First-principles data

[r²SCAN] HfZrCuP2 (No. 164): modulus of rigidity = 72 GPa, modulus of elasticity in tension = 188 GPa
[GGA-PBE] cubic ZrOS: modulus of rigidity = 52 GPa, modulus of elasticity in tension = 139 GPa
[r2SCAN+rVV10] Cs2AuICl6 (No. 12): modulus of rigidity = 5 GPa, modulus of elasticity in tension = 13 GPa
[r²SCAN] SrYbGa4H4 (No. 164): modulus of rigidity = 47.7 GPa, modulus of elasticity in tension = 111 GPa